Computed values

a Ga vacancy near the interface of Al2SiO5 on GaN(0001), 0.8 Å into the GaN from interface 1, the Ga face, (0001), of GaN against Al2SiO5, at a site bonded to 3 N + 1 O by r2SCAN (remark: one site in one model; a metastable level in HSE06; the defect moves or rebonds away from this site; includes a wider rearrangement of the stack; not converged with the cell's size; the same calculation in HSE06 missed its lab check) → transition level above valence band of GaN (+3/+2) 0.90 eV, transition level above valence band of GaN (+2/+1) 0.74 eV
H interstitial defect near the HfO2–GaN(0001) interface, 1.1 Å into the amorphous HfO2 from interface 1, the Ga face, (0001), of GaN against HfO2, bonded to 1 O at charge +1, bonded to 1 Ga + 1 Hf at charge -1 by r2SCAN (remark: one site in one model; a metastable level in HSE06; the H stays a proton, with its electrons on the stack's own atoms; its depth differs with its charge; the same calculation in HSE06 missed its lab check) → transition level above valence band of GaN (0/-1) 1.06 eV
(V_O + 2H) defect near the interface of SiO2 on the polar surfaces of GaN, 0.7 Å into the amorphous SiO2 from interface 1, the Ga face, (0001), of GaN against SiO2 by r2SCAN (remark: one site in one model; the same calculation in HSE06 missed its lab check) → transition level above valence band of GaN (+2/0) 1.22 eV
Ga on Si's site near the interface of Si3N4 on the polar faces of GaN, 4.0 Å into the amorphous Si3N4 from interface 1, the Ga face, (0001), of GaN against Si3N4, at a site bonded to 4 N by HISS (remark: one site in one model; a metastable level in HSE06; its rebonding leaves an atom further out short of a bond; involves a charge at which the stack's own anions bond to each other; the same calculation in HSE06 missed its lab check) → transition level above valence band of GaN (+1/0) 1.67 eV
V_O + H near the Al2O3/GaN(0001) interface, 2.7 Å into the amorphous Al2O3 from interface 1, the Ga face, (0001), of GaN against Al2O3 by HSE06 (remark: one site in one model; one charge is only metastable; this method missed its lab check) → transition level above valence band of GaN (+1/0) 4.22 eV